Calculated properties

## Ir(CH2CHCH2)(CO)3 on the Al/Ir-terminated (110) surface of IrAl
RPBE//rev-vdW-DF2 results
remark: the same calculation in rev-vdW-DF2 missed its lab check on binding energies; some starts fell apart, so it may be short-lived
adsorption Gibbs free energy ΔG_ads(T, p) at T = 200 °C and p = 10 Pa, harmonic approximation: -0.10 eV
adsorption Gibbs free energy ΔG_ads(T, p) at T = 300 °C and p = 10 Pa, harmonic approximation: 0.22 eV
adsorption Gibbs free energy ΔG_ads(T, p) at T = 400 °C and p = 10 Pa, harmonic approximation: 0.55 eV

## adsorbate-free W (110) facet, C atom (in C6H15O3Si; bonded to 2 H, O and C; C-O 1.43 Å, C-C 1.51 Å) of reacted Si(OEt)4 (split into C6H15O3Si (on W) and C2H5O (on W)), surface coverage 0.88 nm⁻²
RPBE ΔSCF on r2SCAN+rVV10 geometries results
remark: not checked against measurements; other products may be lower; the hole is probably overscreened in this small cell
core-level C 1s binding-energy shift (relative to C bonded to 2 H, O and C in gaseous Si(OEt)4, after adding the adsorbate-free surface's work function): -0.71 eV

## substrate-free TiO2 film (tetragonal rutile, P42/mnm) with (101) orientation and 6 layers of cations, under -2% biaxial strain, clean surfaces
PBEsol on r2SCAN+rVV10 geometries results
remark: not checked against measurements; these methods wrongly put other TiO2 phases below rutile
energy relative to the bulk rutile (P42/mnm) phase without strain: 318.7 meV per cation
energy of the equally strained crystal that it was cut from relative to the bulk rutile (P42/mnm) phase without strain: 32.4 meV per cation

## zincblende Ge0.5Si0.5, Pt substitutional on Si (Pt_{Si})
DD-RSH-CAM results
remark: spin-orbit coupling matters here, and is left out; less sure for a partly filled d or f shell
transition level ε(0/+1) measured from the VBM: 0.22 eV
donor ionization energy (0/+1): 0.79 eV
acceptor ionization energy (-1/0): 0.78 eV
transition level ε(-1/0) measured down from the CBM: 0.23 eV

## free-standing wurtzite (P6_3mc) AlN(0001) slab with 7 cation layers, 2×2 slab, positive and negative faces covered with OH⁻ and H⁺, respectively, at 3 per 33 Å² each
PBEsol on r2SCAN+rVV10 geometries results
remark: not checked against measurements; sensitive to the arrangement of H
difference in vacuum energy level, positively poled face minus negatively poled face: 1.82 eV

## 2-atom Ir cluster on TiN(111), with a full layer of O in the places of the next N, and H on one O in three, adsorption only, no surface reaction
r2SCAN+rVV10 results
remark: this method missed its lab check; rests on an intact structure that is metastable against reacting with the surface; an idealized termination
energy of the heaped or upright form less the flat-lying form: 0.06 eV

## amorphous In-Ga-Zn oxide (In:Ga:Zn = 2:1:1), O atom (bonded to 1 In and 2 Ga; 3.36 Å from the defect) at an O vacancy holding one H (charge -1; as H on metal; the missing O was bonded to 1 In and 2 Ga; nearest metals Ga at 1.8 Å, In at 2.1 Å, Ga at 2.7 Å, In at 3.2 Å and Zn at 3.3 Å)
DFT (r2SCAN) results
remark: such values missed their lab check; a learned potential made the glass; it may ionize in a larger cell; metals trap two of the electrons, and in HSE06 such forms are almost never as stable as charge +1; includes a lasting rearrangement of the glass
¹⁷O NMR quadrupolar coupling parameter C_Q: 4.90 MHz
EFG tensor asymmetry: 0.26

## Ta(110) with In in a quarter of its top layer
r2SCAN+rVV10 results
remark: the added element's arrangement is assumed
electron work function: 4.6 eV

## methylated amorphous SiO2 (a model of SiOCH), with 2.8 Si-CH3 and 1.4 OH per nm², reaction Ru(cymene)(chd) → Ru(cymene)* + chd (Ru(cymene)(chd) = (1,3-cyclohexadiene)(p-cymene)ruthenium), 1.45 nm² cell
r2SCAN+rVV10 results
remark: one patch of a glass that a learned potential made; the slab may have a lower form
partial charge of the reacting O atom at the transition state from Bader analysis: -1.46 e
partial charge of the reacting Ru atom at the transition state from Bader analysis: 0.57 e

## (10-10) 180° domain wall in wurtzite CdSe, IDB*-type zigzag inversion domain boundary
DFT (r2SCAN) results
remark: not checked against measurements
wall energy: 93.4 mJ/m²
DW migration barrier (whole wall, one step): 170.3 mJ/m²
polarisation change across the domain wall: 96.8 μC/cm²

## electron-induced dipolar dissociation of gaseous Cu(NH2)2 into Cu(NH2)⁺ and NH2⁻
PBE0-D3(BJ)//ωB97X-D3(BJ) results
remark: not checked against measurements; the double hybrid and the other functionals disagree
0 K thermochemical threshold energy: 10.11 eV

## non-crystalline In–Ga–Zn oxide with [In]:[Ga]:[Zn] = 3:1:2, metal with a share of the trapped electrons at an O vacancy (charge 0)
HSE06 ΔSCF on r2SCAN geometries results
remark: not checked against measurements; a learned potential made the glass; some sites include a lasting rearrangement of the glass
Ga 2p ⟨ΔEb⟩ over 5 Ga sites (zero at the mean Ga binding energy of the film without defects): -0.32 eV
Ga 2p CLS (min. of 5 Ga sites, site BE minus average Ga BE in the defect-free film): -0.63 eV
ΔBE(Ga 2p) relative to the Ga mean in the defect-free film (max of 5 Ga sites): -0.10 eV
1σ of the Ga 2p CLS (N = 5 sites with Ga as that atom): 0.25 eV

## hydrogen interstitial in low-density a-InGaZnO4 with a density of 5.53 g cm⁻³, charge +1, hydroxyl O bonded to In at 2.10 and 2.10 Å, next O at 1.65 Å from H
DFT (r2SCAN) results
remark: a learned potential made the glass; this method's wavenumbers just missed their lab check
harmonic ν(O-H): 3142 cm⁻¹
O-H bond length: 0.990 Å
Bader charge on H: 0.62 e

## amorphous Si40C44H60 (SiC:H, [H] = 42 at.%), one NH3 molecule, passing through one cell's bottleneck ring (9 Si, 9 C), centered 1.17 Å from the nearest glass atom before insertion, nearest contact H···H = 1.51 Å
rev-vdW-DF2 on r2SCAN+rVV10 geometries results
remark: not checked against measurements; the glass is a bond-switching model; a lower path may be missing
permeation activation energy EP (maximum along the most favorable pathway through the glass, measured from the free gas): 1.74 eV
activation energy for diffusion, from the most stable site to the top of the easiest path through the glass: 1.93 eV

## isolated copper adatom on a two-layer pseudomorphic copper film on the (0001) surface of ruthenium
DFT (PBEsol) results
remark: the same calculation in r2SCAN+rVV10 missed its lab check on metal adatoms; the added element's arrangement is assumed
adatom binding energy relative to the free atom (negative = bound): -3.062 eV

## wz-AlN:Zn,V with 16.7% Zn and 8.33% V as percentages of all cation sites, zero external stress, random alloy modelled by one Al36Zn8V4N48 SQS
r2SCAN+rVV10 results
remark: the gap is narrow, which makes responses unsure
average Born dynamical charge of N transverse to the c axis: -2.55 e
average cc component of the Born effective charge tensor of N: -2.75 e